Simulation summary

At the HSE06 ΔSCF on r2SCAN+rVV10 geometries level, an N atom (bonded to 2 C and Hf, and to Ga of the surface) of intact adsorbed Hf(NMe2)4 on bare, unpassivated amorphous InGaZnO₄ (at a coverage of 0.86/nm²) (remark: not checked against measurements; one small patch, and a learned potential made the glass; partly dissociated, with a bond stretched by over 18%) shows a core-level N 1s binding-energy shift (relative to N bonded to 2 C and Hf in gaseous Hf(NMe2)4) of 1.19 eV. At the r2SCAN ΔSCF level, the B_Ga–Nᵢ center in gallium nitride (GaN) (charge -1, atom: N with 1 B at 1.44 Å, 1 N at 1.47 Å and 1 Ga at 2.00 Å, part of the defect) (remark: such values missed their lab check) shows a core-level N 1s binding-energy shift (relative to the perfect crystal) of -1.01 eV, an initial-state part of the N 1s shift (relative to the perfect crystal) of -1.47 eV and a final-state (screening) part of the N 1s shift (relative to the perfect crystal) of 0.46 eV. At the RPBE ΔSCF on r2SCAN+rVV10 geometries level, an N atom (in C6H14NSi; bonded to 2 C and Si) of reacted SiH3(NiPr2) (split into C6H14NSi (on Ir) and 3 × H (on Ir)) on bare Ir(111) (coverage 0.98 per nm²) (remark: not checked against measurements; other products may be lower) shows a core-level N 1s binding-energy shift (relative to N bonded to 2 C and Si in gaseous SiH3(NiPr2), after adding the adsorbate-free surface's work function) of -0.24 eV. According to HSE06 ΔSCF on r2SCAN+rVV10 geometries, an N atom (in Cl3H3MoN2; bonded to 2 H and N; donating an H bond to O) of the adsorbed product of the step O-MoCl4* + N2H4 → O-MoCl3(NHNH2)* + HCl (earlier: MoCl5 binds at O-H and loses Cl as HCl) on α-cristobalite SiO₂(101) surface with 4.9 single silanol groups per nm² (at a coverage of 0.61/nm²) (remark: not checked against measurements; the product may have lower forms) has a core-level N 1s binding-energy shift (relative to N bonded to 2 H and N in gaseous N2H4) of -0.02 eV. At the PBEsol ΔSCF on r2SCAN geometries level, N on C's site next to N on C's site in C in Fd-3m (charge 0, atom: N with 3 C at 1.44 to 1.45 Å, part of the defect) (remark: such values missed their lab check) shows a core-level N 1s binding-energy shift (relative to N on C's site at charge +1) of -4.17 eV. According to HSE06 ΔSCF on r2SCAN geometries, the Ge_Si–Oᵢ center in beta-Si₃N₄ (charge 0, atom: N with 1 O at 1.51 Å, 2 Si at 1.77 to 1.83 Å and 1 Ge at 1.88 Å, 1.5 Å from the defect) (remark: such values missed their lab check) has a core-level N 1s binding-energy shift (relative to the same site in the perfect crystal) of 2.38 eV and a core-level N 1s binding-energy shift (relative to the mean over N's sites in the perfect crystal) of 2.48 eV. At the HSE06 ΔSCF level, an N atom (bonded to 1 H at 1.02 Å and 3 Ga at 1.95 Å; 1.1 Å into the GaN from the interface at the N face (000-1) of GaN) in a stack of Al₂O₃ film on the GaN(0001) substrate (remark: atoms' shifts narrowly missed their lab check; one small model of the interface; the glass has partly ordered) shows a core-level N 1s binding-energy shift (relative to the mean line inside the GaN) of 0.91 eV. At the r2SCAN ΔSCF on r2SCAN+rVV10 geometries level, an N atom (bonded to O, and to 3 W of the surface) of intact adsorbed NO on clean W(110) (at a coverage of 0.88/nm²) (remark: not checked against measurements; at best metastable, as a reacted form is lower) shows a core-level N 1s binding-energy shift (relative to N bonded to 3 H in gaseous NH3, after adding the adsorbate-free surface's work function) of -2.38 eV, an initial-state part of the N 1s shift (relative to N bonded to 3 H in gaseous NH3, after adding the adsorbate-free surface's work function) of 3.01 eV and a final-state (screening) part of the N 1s shift (relative to N bonded to 3 H in gaseous NH3, after adding the adsorbate-free surface's work function) of -5.39 eV. According to PBEsol ΔSCF on r2SCAN+rVV10 geometries, an N atom (bonded to 2 C and Hf, and to Hf of the surface; one of 2 alike) of intact adsorbed Hf(NEtMe)4 on pristine (1̄11) facet of m-HfO₂ (at a coverage of 0.76/nm²) (remark: not checked against measurements) has a core-level N 1s binding-energy shift (relative to N bonded to 2 C and Hf in gaseous Hf(NEtMe)4) of 0.00 eV. According to r2SCAN ΔSCF, the N_O–N_O center in α-Al₂O₃ (charge 0, atom: N with 1 N at 1.72 Å and 4 Al at 1.89 to 2.18 Å, part of the defect) (remark: such values missed their lab check) has a core-level N 1s binding-energy shift (relative to N on O's site at charge -1) of 3.00 eV, an initial-state part of the N 1s shift (relative to N on O's site at charge -1) of 3.48 eV and a final-state (screening) part of the N 1s shift (relative to N on O's site at charge -1) of -0.48 eV. At the r2SCAN ΔSCF on r2SCAN+rVV10 geometries level, an N atom (bonded to 2 C and Si, and to Ta of the surface) of intact adsorbed SiMe3(NMe2) on bare, distorted (100) surface of cubic TaN (at a coverage of 0.65/nm²) (remark: not checked against measurements; the thin slab distorts; the surface is metastable, as it has a lower form; the slab is probably too thin, so it may be 0.4 eV off; at best metastable, as a reacted form is lower; the hole is probably overscreened in this small cell) shows a core-level N 1s binding-energy shift (relative to N bonded to 2 C and Si in gaseous SiMe3(NMe2), after adding the adsorbate-free surface's work function) of 0.32 eV and a final-state (screening) part of the N 1s shift (relative to N bonded to 2 C and Si in gaseous SiMe3(NMe2), after adding the adsorbate-free surface's work function) of -2.16 eV. According to PBEsol ΔSCF on r2SCAN+rVV10 geometries, an N atom (bonded to 2 H, and to 2 Ru of the surface) of intact adsorbed NH2 on Ru(0001) slab with H adatoms in threefold fcc sites at full monolayer coverage (at a coverage of 0.99/nm²) (remark: not checked against measurements; at best metastable, as a reacted form is lower; a bond of the surface opens) has a core-level N 1s binding-energy shift (relative to N bonded to 3 H in gaseous NH3, after adding the adsorbate-free surface's work function) of -2.20 eV. According to HSE06 ΔSCF on r2SCAN+rVV10 geometries, an N atom (in C11H24HfN3; bonded to 2 C and Hf; N-C 1.43 to 1.44 Å, N-Hf 2.10 Å) of reacted HfCp(NMe2)3 (turned into C11H24HfN3 (with H from the slab, on O)) on hydroxylated monoclinic ZrO2(-111), with 4.5 bridging OH per nm² (coverage 0.75 per nm²) (remark: not checked against measurements; other products may be lower) has a core-level N 1s binding-energy shift (relative to N bonded to 2 C and Hf in gaseous HfCp(NMe2)3) of -0.94 eV. At the PBEsol ΔSCF on HSE06 geometries level, an N atom (bonded to 1 H at 1.01 Å and 3 Ga at 1.96 to 1.97 Å; bonded to the added H; 3.7 Å into the GaN from the interface at the Ga face (0001) of GaN) at interstitial H (charge +1; 4.7 Å into the GaN from the interface at the Ga face (0001) of GaN) in a stack of polar-oriented GaN with SiO₂ overlayers (remark: atoms' shifts narrowly missed their lab check; one small model of the interface) shows a core-level N 1s binding-energy shift (relative to the same atom without the defect) of 1.09 eV, an initial-state part of the N 1s shift (relative to the same atom without the defect) of 0.75 eV and a final-state (screening) part of the N 1s shift (relative to the same atom without the defect) of 0.34 eV. At the r2SCAN ΔSCF level, Sb_Si in sinoite (Si₂N₂O) (charge -1, atom: N with 2 Si at 1.68 to 1.70 Å and 1 Sb at 2.07 Å, 2.1 Å from the defect) (remark: such values missed their lab check) shows a core-level N 1s binding-energy shift (relative to the perfect crystal) of -1.40 eV, an initial-state part of the N 1s shift (relative to the perfect crystal) of -0.92 eV and a final-state (screening) part of the N 1s shift (relative to the perfect crystal) of -0.48 eV. According to LAK ΔSCF on r2SCAN geometries, an N atom (bonded to 5 Ti at 2.03 to 2.13 Å; 3.5 Å from the defect's centre; in the electrode's outer plane against the amorphous HfO2) at Si on Hf's site (3.4 Å into the amorphous HfO2 from the electrode's outer plane) in a stack of amorphous layers of HfO₂ and SiO₂ between TiN(001) contacts with 1.7 × 10¹⁴ cm⁻² of additional oxygen (remark: atoms' shifts narrowly missed their lab check; one small model of the interface; includes a wider rearrangement of the stack) has a core-level N 1s binding-energy shift (relative to the same atom without the defect) of -0.26 eV.